First-principles data

- HfZrTi2O8 (P2): HSE06+D3(BJ)-ATM calculated widest gap near the Fermi level 4.396 eV, calculated gap between filled and empty levels 4.396 eV
- B5P3As2 (R3m): rev-vdW-DF2 calculated widest gap near the Fermi level 1.085 eV, calculated gap between filled and empty levels 1.085 eV
- NaCrS2 (R-3m), under -3% of biaxial strain in the (0001) plane: PBE+U calculated widest gap near the Fermi level 1.359 eV, calculated gap between filled and empty levels 1.359 eV
- Cd2PI (P3m1), neutral P vacancy defect, 36-atom supercell: PBEsol (remark: doubtful: the moment doesn't fit the electron count, so bands are partly filled on this k-mesh) calculated widest gap near the Fermi level 0.750 eV, calculated gap between filled and empty levels 0.000 eV